First-principles data

Formula  Space group  Functional  Bulk modulus [GPa]
scandium orthotantalate (ScTaO4)  Cmmm  DFT (LDA)  219